{"formula": "Cd5S4Se", "sg": "I-4, #82", "xc": "HLE17", "CBM effective mass [m_0]": 0.20}
{"formula": "intermetallic CaZrPt2Al", "sg": "I-4m2, #119", "xc": "DFT (PBEsol)", "out-of-plane (c-axis) ρλ product [10⁻¹⁶ Ω m²]": 20.73}
{"formula": "In3Ga2As4Sb", "sg": "R3m, #160", "case": "+2% biaxial strain in the (0001) plane", "xc": "BEEF-vdW", "mean atomic volume [A^3/atom]": 30}
{"formula": "intermetallic Co2Fe", "sg": "C2/c, #15", "xc": "vdW-DF-cx", "density of electronic states g(E) within roughly 0.2 eV on either side of the Fermi level [states/eV per atom]": 1.149, "DOS spin polarization near EF [%]": -44.90, "maximum spin magnetic moment on a single atom [Bohr magnetons]": 2.466}